Calculations on the vacancy–Zn complex (V_{In}–Zn_{In}) in bixbyite In2O3 (Ia-3) (S = 1/2 center of charge -1 and roughly C1 symmetry, on one In site coordinated by 6 O at 2.18 Å on average and another by 6 O at 2.19 Å on average) with r2SCAN on HSE06 geometries yield an integrated spin density summed over all In sites of -0.01 electrons, an integrated spin density summed over all O sites of 1.00 electrons and an integrated spin density summed over all Zn sites of 0.00 electrons.